Computed values

When Ti_{Zr}–N_{O} in baddeleyite (ZrO2) (charge +2, at a 3-fold site of O, C1 symmetry, local vibrational mode: the only one, mainly a stretch of O-N) is calculated with PBEsol at r²SCAN's lattice (remark: its lab check passed, but had no case like this), the harm. freq. is 1032 cm-1. We ran LAK on r²SCAN geometries on an O atom (bonded to 2 In and 2 Zn; 3.26 Å from the defect) at interstitial H (charge -1; as a hydroxyl; nearest metals Zn at 2.4 Å, Zn at 2.6 Å, Zn at 2.7 Å, Zn at 2.9 Å and Zn at 3.0 Å) in amorphous In-Zn-O with In:Zn = 1:5 (remark: such values missed their lab check; a learned potential made the glass; it may ionize in a larger cell; metals trap two of the electrons, and in HSE06 such forms are almost never as stable as charge +1) and found that its ¹⁷O quadrupole coupling C_Q (eQV_zz/h) is 2.43 MHz. When O vacancy near the amorphous La2O3/amorphous HfO2 interface (5.8 Å into a-La2O3 from interface 2, 4 La neighbors, E_F = E_VBM(a-La2O3), O2 molecule reference) is calculated with r2SCAN (remark: one site in one model; includes a wider rearrangement of the stack; not converged with the cell's size; a lower structure may be missing; not checked against measurements), the ΔE_f, charge state +2 is 0.74 eV. We ran HSE06 on r²SCAN geometries on Pb-substituted InGaZnO4 (R3m, 25% of the Zn sublattice, 3.1×10²¹ cm⁻³) (crystal with separate Ga and Zn layers, neutral dopants in a periodic supercell, undoped r2SCAN lattice parameters, C_s site symmetry, without SOC) (remark: not checked against measurements; the host is distorted throughout the cell; one dopant per cell can't show mixed charge states) and found that its number of mobile carriers per dopant in the bands of the host is 0.00. We ran HSE06-D3(BJ)//r²SCAN+rVV10 on the reaction Sb(CH3)3(g) → Sb(CH3)2* + CH3* (dissociative adsorption; Sb(CH3)2 goes to the P atom and CH3 to the In atom) at two bonded surface atoms (bare In and bare P) on bare InP (110) surface (slab area 1.47 nm² per cell) (remark: its k-points omit Γ, so the gap may be too wide) and found that its calculated pre-reaction bandgap of the thin slab with surface states included is 2.37 eV, its highest occupied orbital energy E_HOMO of the unreacted slab (vacuum level at zero) is -5.83 eV, its lowest unoccupied eigenvalue of the slab prior to the step (E_vac = 0) is -3.46 eV, its calculated electronic gap of the thin slab model with its surface states in the TS structure is 1.87 eV and its calculated gap between the highest occupied and lowest unoccupied levels of the thin slab bearing the adsorbed products (surface states included) is 2.39 eV. When Va_{Sn} in cassiterite (SnO2) (total magnetization (μB): 1 for q = -3, 0 for q = -4) is calculated with HSE06 + one-dimensional multiphonon theory (remark: an unsure charge correction; the carrier changes its orbital on the way; such values missed their lab check badly, and real capture can be far faster), the direct multiphonon-emission cross section for conduction-band electron capture at 300 K, q = -3 is 3.4e-21 cm², the direct multiphonon-emission cross section for conduction-band electron capture at 150 K, q = -3 is 1.2e-23 cm², the direct multiphonon-emission cross section for conduction-band electron capture at 450 K, q = -3 is 4.7e-20 cm², the C_n (300 K, direct multiphonon capture, defect charge q = -3 before capture) is 8.3e-14 cm³/s and the activation energy of the electron capture cross-section near 300 K, charge state -3 is 0.19 eV. When diffusion of interstitial argon in Ta2N [P-31m] (highest TS for 2D diffusion in the (001) plane, Ar coordination: 6 Ta + 4 N) is calculated with r2SCAN (remark: rough, from a coarse k-mesh), the Ω_rel is 17.1 Å³. When the reaction Ge2H5* + H* → GeH2* + GeH4(g) (elimination from an adsorbed fragment; the group's GeH3 leaves with the other site's H, and its Ge atom bonds to that site) at the two atoms of one dimer (Si-Ge2H5 and Si-H) on otherwise hydrogen-covered, 2×1-reconstructed (001) surface of silicon (slab area 2.36 nm² per cell) is calculated with HSE06-D3(BJ)//r²SCAN+rVV10 with a CCSD(T) cluster correction (remark: not checked against measurements; a higher saddle may lie on the way; the saddle covers only part of the step), the E_a (largest rise from a local minimum to a saddle point) is 2.85 eV. We ran r²SCAN+rVV10 on P21/c ZrO2 with 12.5% of the cations replaced by Pr, charge-balanced by O vacancies at 3.12% site concentration (fully relaxed Zr28Pr4O62 supercell, one special quasi-random structure) and found that its mass per unit volume is 5.889 g/cm3 and its effective frequency of the polar phonons is 327 cm-1. When a Ga atom (with a share of the trapped electrons; neighbours O at 1.84, 1.88 and 1.89 Å; nearest metal In at 2.63 Å; 4.05 Å from the defect) at interstitial H (charge -1; as a hydroxyl; nearest metals Zn at 2.3 Å, Zn at 2.4 Å, Ga at 2.5 Å, Ga at 2.6 Å and Zn at 2.7 Å) in amorphous phase of In-Ga-Zn-O with 2:3:1 cation stoichiometry is calculated with LAK on r²SCAN geometries (remark: such values missed their lab check; a learned potential made the glass; metals trap two of the electrons, and in HSE06 such forms are almost never as stable as charge +1), the ⁷¹Ga quadrupolar coupling constant C_Q is -15.8 MHz and the electric field gradient asymmetry parameter is 0.12. When the band of the bend of CH bonded to two C and Ru (the 6th highest in wavenumber of 6 such; 3 modes per cell) at the reacting site after the step RuCp2 → Ru(C5H5)* + C5H5* on Ta(110) with no preadsorbed species (supercell cross-section 1.2 nm²) is calculated with PBEsol (remark: such values missed their lab check in r2SCAN+rVV10; the product may have lower forms), the mean harmonic wavenumber weighted by IR intensity is 752 cm-1. We ran HISS on La on Si's site near the interface of SiO2 on Si0.75Ge0.25(001) strained to Si (1.7 Å deep in the a-SiO2 layer measured from interface 1, bonded to 4 O) (remark: one site in one model; shallow levels aren't counted) and found that its lowest-energy charge state over the entire Si0.75Ge0.25 bandgap is -1 e. When the Ti_Al-N_i pair in RuAl [Pm-3m] (isostructural with CsCl, 108 atomic sites per supercell) is calculated with PBEsol on rescaled r²SCAN geometries (remark: not checked against measurements), the binding energy of the lowest-energy configuration found (positive = attractive) is 0.447 eV. We ran HSE06-D3(BJ)//r²SCAN+rVV10 with a ωB97M-V cluster correction on the reaction O-H* + O-AlMe(OiPr)* → (O)2Al(OiPr)* + CH4 (later ligand exchange; following O-H* + AlMe2(OiPr) → O-AlMe(OiPr)* + CH4; the grafted Al is bonded to one O and one OH of the surface) on α-cristobalite SiO2(101) surface with 4.9 single silanol groups/nm² (slab area 1.63 nm² per cell) (remark: not checked against measurements) and found that its reaction energy to the separated products is -0.55 eV, its reaction energy with the products still adsorbed is -0.71 eV and its desorption energy of the gaseous byproduct is 0.17 eV. When Rh(acac)3(ads) → Rh(CH3C(O)CHC(CH2)O)(acac)2(ads) + H(ads) on Al-precovered Rh(211) (5.6 Al/nm²) (1.78 nm² cell, acac: acetylacetonate) is calculated with optB88-vdW//rev-vdW-DF2 (remark: the same calculation in rev-vdW-DF2 missed its lab check on clean surfaces' barriers), the barrier height from the adsorbed reactant to the transition state is 0.49 eV, the energy of the activated complex relative to the reactant in the gas phase is -2.57 eV and the transition-state energy relative to that on the clean surface, both referenced to the gas phase is -0.21 eV. When the band of the Ge-H stretch of GeH bonded to Ge and two Si (one mode per cell) at the reacting site after the step O-H* + SiMe3(NMe2) → O-SiMe3* + HNMe2 on Si0.5Ge0.5(100) decorated with OH on each dimer's Si atom and H on its Ge atom, zigzag along the row (supercell cross-section 1.2 nm²) is calculated with PBEsol (remark: not checked against measurements; one random arrangement of the alloy; the product may have lower forms; rough, from few k-points), the in-plane infrared intensity I_x + I_y per cell is 67 km/mol. We ran RPBE//rev-vdW-DF2 on the reaction Ir(hfac)* → Ir(CF3C(O)CC(CF3)O)* + H* on Ir(100) (hfac: hexafluoroacetylacetonate) and found that its barrier height from the adsorbed reactant to the transition state is 0.74 eV. When 2H-MoSe2 (space group P63/mmc) with Mn replacing 4.17% of the Mo atoms (6.7×10²⁰ cm⁻³) (bulk layered material, dopants in the neutral charge state, periodically repeated, pristine-host r2SCAN+rVV10 cell, C2v (mm2) point symmetry at the dopant site, without SOC) is calculated with TASK on r²SCAN+rVV10 geometries (remark: not checked against measurements; another form is close in energy, and other methods may prefer it; the valence band edge is ill-defined), the calculated mean energy of the majority-spin Mn d level in the gap relative to the VBM is 0.79 eV, the calculated bottom of the majority-spin manganese d band inside the band gap above the valence-band edge is 0.71 eV, the calculated upper edge of the majority-spin manganese d level in the band gap above the valence-band maximum is 0.85 eV, the occupation of the Mn d level in the gap, majority spin is 0.0 % and the PDOS weight on Mn of the majority-spin Mn-d in-gap state is 34 %. When the aqueous half-reaction [AsO3(C6H5O2)]²⁻ + 2 H⁺ + 2 e⁻ → [AsO(C6H4O2)(OH)]²⁻ + H2O (ligand, in any protonation state: catecholate) is calculated with PBE0-D3(BJ)/SMD//B3LYP-D4 with 12 explicit outer waters (remark: the method's mean absolute error on like measurements is 0.19 V), the standard reduction potential vs. SHE is 0.36 V. We ran RPBE ΔSCF on r²SCAN+rVV10 geometries on an O atom (bonded to 3 Co of the surface) of reacted SOCl2 (split into S (on Co), O (on Co) and 2 × Cl (on Co)) on bare (0001)-oriented cobalt surface (adsorbed at a surface density of 1.19 × 10¹⁴ per cm²) (remark: other products may be lower) and found that its O 1s core-level binding energy (CLBE, Fermi-level reference, aligned to one measured peak) is 529.44 eV. We ran RPBE on diffusion of B along a Σ9 (114)[1-10] symmetrical tilt grain boundary in body-centred cubic W (remark: the same calculation in r2SCAN missed its lab check) and found that its diffusion activation energy along [1-10], including any defect formation is 2.04 eV, its diffusion activation energy along [22-1], including any defect formation is 4.10 eV, its minimum activation energy over directions, referenced to bulk diffusion is 0.48 eV and its Q_gb,min − Q_bulk + E_seg is -3.40 eV. We ran r²SCAN with HSE06 band edges on Sr_{Zn} in ordered Mg0.125Zn0.875Se [F-43m] (at the 4b lattice site of an ordered alloy, with 4 selenium neighbours averaging 2.47 Å from the site, grown to favour this defect most, with strontium at a chemical potential of -4.68 eV and zinc at -1.67 eV, taking the pure elements as zero) (remark: not converged with the cell's size; not checked against measurements) and found that its formation energy at the VBM for charge state +2 is 1.91 eV, its formation energy at the VBM for charge state 0 is 1.59 eV and its formation energy for E_F in the middle of the band gap is 1.59 eV. When Ge_i in Si-rich a-SiN:H with 13 at.% H (charge: 0, configurational average over supercells) is calculated with r²SCAN+rVV10 on r²SCAN geometries (remark: not checked against measurements; the glass is a bond-switching model), the barrier for 10 Å migration out of its deepest site is 3.43 eV. When a Ga atom (neighbours O at 1.76, 1.77 and 1.79 Å; nearest metal Zn at 2.84 Å; 2.59 Å from the defect) at an O vacancy (charge +2; the missing O was bonded to 1 Ga and 2 Zn; nearest metals Zn at 1.7 Å, Ga at 2.6 Å, Zn at 3.1 Å, Zn at 3.2 Å and Ga at 3.3 Å) in amorphous Ga-Zn-O with Ga:Zn = 1:2 is calculated with r2SCAN (remark: not checked against measurements; a learned potential made the glass; without the cell's charged background, about 0.2 eV higher per unit of positive charge; with the core hole its sign may differ), the initial-state Ga 1s binding energy relative to the average for gallium in the defect-free film is 0.70 eV and the defect-induced initial-state shift in the Ga 1s binding energy of the same atom is 1.18 eV.